Computed values

## clean Si(001)-2×1, reaction SnCl2(g) → SnCl2* (addition to dangling bonds; the Sn atom bridges the two sites) at the two atoms of one dimer (bare Ge and bare Ge), 2.36 nm² cell
r²SCAN+rVV10 results
final-state Sn–Ge bond length (shorter of the two bonds formed): 2.67 Å
final-state Sn–Ge bond length (longer of the two bonds formed): 2.69 Å

## a-InGaZnO (In:Ga:Zn = 2:1:1), 36 In atoms, undefected host, quenched structure no. 2
r²SCAN with semicore states results
remark: such values missed their lab check, which had only other elements; a learned potential made the glass
mean absolute C_Q(¹¹⁵In) (all sites): 210 MHz
mean indium-115 quadrupolar coupling magnitude C_Q for the 16 atoms with 5 oxygen nearest neighbours: 223 MHz
mean indium-115 quadrupolar coupling magnitude C_Q for the 18 atoms with 6 oxygen nearest neighbours: 196 MHz